Task: estimate the HSE06 hybrid DFT result for Mn interstitial migration in bixbyite O3Sc2 (q = +3, unpaired electrons: 4).
Answer: Em (3D) 0.93 eV

Task: estimate the HSE06 hybrid DFT result for Mn migration by the interstitial mechanism in InGaZnO4 in P2/m (ordered crystalline, charge +3, unpaired electrons: 4) (remark: In r2SCAN a form with the displaced host atom further from the guest, or the host further rearranged, lies up to 0.1 eV below the lowest compact form).
Answer: migration barrier Em in the [0 1 0] direction 1.18 eV

Task: estimate the r2SCAN meta-GGA result for N migration by the interstitial mechanism in GaAs in F-43m (zinc-blende, charge -1).
Answer: Em (3D) 1.61 eV

Task: estimate the HSE06 hybrid DFT result for migration of the Sn_Al–V_Al pair in corundum Al2O3 (q = -2) (remark: 1 of the search's elastic bands or relaxations gave no result, which could hide a lower path).
Answer: barrier to migration along the (0 0 1) plane 2.36 eV and highest saddle-point energy for solute jumps 1.95 eV

Task: estimate the RPA+ on HSE06's orbitals result for Ar interstitial migration in monoclinic HfO2 (q = 0) (remark: this method missed its lab check).
Answer: hopping barrier within the (1 0 0) plane 2.70 eV

Task: estimate the RPA+ on HSE06's orbitals result for Cu interstitial migration in ordered ferroelectric HfO4Zr (q = +2, unpaired electrons: 1) (remark: this method missed its lab check).
Answer: activation energy for migration along [1 0 0] 1.95 eV

Task: estimate the r2SCAN meta-GGA result for C migration by the interstitial mechanism in Ti in P63/mmc (hcp).
Answer: barrier to migration along the (0 0 1) plane 1.98 eV and upper limit on E_mig for 3D diffusion 2.06 eV

Task: estimate the r2SCAN meta-GGA result for migration of the Si_Y–V_Y pair in rhombohedral FOY (q = -2).
Answer: barrier to migration along the (0 0 1) plane 3.00 eV, highest saddle-point energy for solute jumps 2.17 eV and upper limit on E_mig for 3D diffusion 5.47 eV

Task: estimate the r2SCAN+rVV10 on a learned potential's paths result for Te migration by the vacancy mechanism in SnTe in Pnma (charge: -2, path: the easiest).
Answer: Em 0.51 eV

Task: estimate the HSE06 hybrid DFT result for Be interstitial migration in TeZn (q = +2).
Answer: Em (3D) 0.82 eV

Q: What does HSE06 hybrid DFT give for V_F migration in fluorite-type F2Sr (q = +1)?
A: The migration barrier for the shortest hop (2.90 Å) is 0.32 eV.

Q: What does r2SCAN meta-GGA give for migration of the Hf_Ti–V_Ti pair in anatase O2Ti (q = -4) (remark: The r2SCAN search in 216 sites also met a path whose top is at only about 2.3 eV; this method missed its lab check)?
A: The hopping barrier within the (1 0 -1) plane is 2.70 eV.

Task: estimate the r2SCAN meta-GGA result for Br interstitial migration in wurtzite BeO (q = -1).
Answer: Em (3D) 2.75 eV

Task: estimate the r2SCAN on a learned potential's paths result for V_Ag migration in Ag2Ba2NiO2Se2 in I4/mmm (ion charge: 1, path: the easiest).
Answer: Em 0.14 eV

Task: estimate the r2SCAN meta-GGA result for Al interstitial migration in orthorhombic N2OSi2 (q = +1) (remark: this method missed its lab check).
Answer: activation energy for migration along [0 0 1] 0.71 eV

Q: What does r2SCAN meta-GGA give for migration of the Sb_Si–V_Si pair in 4H-CSi (q = +1, unpaired electrons: 2)?
A: The barrier to migration along the (0 0 1) plane is 5.91 eV, the highest saddle-point energy for solute jumps is 5.09 eV and the upper limit on E_mig for 3D diffusion is 6.49 eV.

Task: estimate the r2SCAN meta-GGA result for Fe migration by the interstitial mechanism in WSe2 in P63/mmc (bulk 2H, charge +1, unpaired electrons: 3).
Answer: barrier to migration along the (0 0 1) plane 0.49 eV and upper limit on E_mig for 3D diffusion 1.98 eV

Q: What does r2SCAN on a learned potential's paths give for Al interstitial migration in AlAs8Ga7 in F-43m (ion charge: 3, path: the easiest)?
A: The Em is 0.96 eV.

Task: estimate the HSE06 hybrid DFT result for P interstitial migration in rutile O2Sn (q = +5) (remark: r2SCAN's barrier changed by +0.60 eV from the smaller supercell to the larger, so it may not be converged in the cell's size).
Answer: migration barrier Em in the [0 0 1] direction 1.41 eV

Task: estimate the r2SCAN on a learned potential's paths result for V_Zr migration in CSb3Zr5 in P63/mcm (path: the easiest).
Answer: Em 2.53 eV

Q: What does HSE06 hybrid DFT give for H migration by the interstitial mechanism in Cu2O (cuprite, charge -1) (remark: The lowest form's or the saddle's largest moves, in the smaller cell and then in HSE06, add up to over 0.8 Å, so HSE06's value is less sure; this method missed its lab check)?
A: The Em (3D) is 0.21 eV.

Q: What does r2SCAN meta-GGA give for Al migration by the interstitial mechanism in ZnSe in F-43m (zinc-blende, charge +3) (remark: In r2SCAN a form with the displaced host atom further from the guest, or the host further rearranged, lies up to 0.2 eV below the lowest compact form)?
A: The Em (3D) is 1.51 eV.

Task: estimate the CCSD(T) embedded in RPA+ result for Cl interstitial migration in hexagonal BN (q = -1) (remark: this method missed its lab check).
Answer: hopping barrier within the (0 0 1) plane 0.25 eV

Q: What does r2SCAN meta-GGA give for migration of the S_O–V_O pair in garnet Al5O12Y3 (q = +2)?
A: The Em (3D) is 2.23 eV and the highest saddle-point energy for solute jumps is 1.06 eV.

Task: estimate the CCSD(T) embedded in RPA+ result for Br interstitial migration in GaP (q = +1) (remark: The region's orbitals weren't clearly set apart from the rest in both structures, so the two regions may not be alike; not checked against measurements).
Answer: Em (3D) 1.08 eV

Q: What does RPA+ on HSE06's orbitals give for H interstitial migration in AlN (q = -1) (remark: this method missed its lab check)?
A: The activation energy for migration along [0 0 1] is 1.88 eV.

Task: estimate the r2SCAN on a learned potential's paths result for V_Ge migration in Ge3Si in P-4m2 (path: the easiest).
Answer: Em 0.39 eV

Q: What does HSE06 hybrid DFT give for Ge interstitial migration in AlAs (q = +2)?
A: The Em (3D) is 1.66 eV.

Task: estimate the r2SCAN meta-GGA result for migration of the F_O–V_O pair in zircon-type HfO4Si (q = +3) (remark: The guest and the vacancy have formal charges of one sign, so they may repel, and be kept together only by the definition; The r2SCAN search in 324 sites also met a path whose top is at only about 1.7 eV).
Answer: Em (3D) 2.44 eV and highest saddle-point energy for solute jumps 2.42 eV

Task: estimate the RPA+ on HSE06's orbitals result for S interstitial migration in bixbyite In2O3 (q = +2) (remark: this method missed its lab check).
Answer: Em (3D) 1.47 eV

Q: What does RPA+ on HSE06's orbitals give for Mo migration by the interstitial mechanism in Ge (diamond-cubic, charge 0) (remark: At the highest saddle the closed shell isn't the lowest electronic state; If the spin changes on the way, to 2 unpaired electrons, the barrier in r2SCAN in the smaller cell could be as low as 0.80 eV; If the spin changes on the way, to 4 unpaired electrons, the barrier in r2SCAN could be as low as 0.80 eV; If the spin changes on the way, to 4 unpaired electrons, the barrier in HSE06 could be as low as 0.87 eV; The program warned of gap_may_close)?
A: The Em (3D) is 1.41 eV.

Task: estimate the HSE06 hybrid DFT result for Sb interstitial migration in hexagonal La2O3 (q = -1).
Answer: barrier to migration along the (0 0 1) plane 0.16 eV